Simulation summary

gaseous SnFI3⁺, doublet, cation of: fluorotriiodotin; ωB97X-D3(BJ); Sn-F distance: 1.881 Å; shortest Sn-I distance (center to ligand): 2.549 Å; longest Sn-I distance (center to ligand): 2.660 Å; smallest F-Sn-I angle: 108 degrees; largest F-Sn-I angle: 115 degrees; smallest I-Sn-I angle: 75 degrees
gaseous SnFCl3⁺, doublet, cation of: trichlorofluorotin; ωB97X-D3(BJ); Sn-F distance: 1.858 Å; shortest Sn-Cl distance (center to ligand): 2.214 Å; longest Sn-Cl distance (center to ligand): 2.346 Å; smallest Cl-Sn-Cl angle: 70 degrees; largest Cl-Sn-Cl angle: 119 degrees; smallest Cl-Sn-F angle: 110 degrees
gaseous SnF(NH2)3, name: triamidofluorotin; ωB97X-D3(BJ); Sn-F distance: 1.938 Å; Sn-N distance (center to ligand): 1.997 Å; F-Sn-N angle: 108 degrees; N-Sn-N angle: 111 degrees
gaseous SnF3⁺, singlet, cation of: tin trifluoride; ωB97X-D3(BJ); Sn-F distance (center to ligand): 1.838 Å; F-Sn-F angle: 120 degrees